crystal & symmetry & case & functional & result \\
\hline
Cd2Sb2O7 & Fd-3m & (110) surface & r2SCAN meta-GGA & surface energy γ 1.65 J/m² \\
Be$_2$ZnO$_3$ & #36 & - & HSE06 hybrid DFT & calculated minimum direct band gap 5.76 eV \\
yttrium oxytelluride & #164 & - & r2SCAN+rVV10 & density ρ 5.94 g/cm^3; ΔE vs. competing phases 89 meV atom⁻¹; cohesive energy E$_c$ 6.57 eV/atom \\
Rb2Si4O9 & P63/m & - & DD-RSH-CAM with spin-orbit coupling & calculated bandgap 9.15 eV \\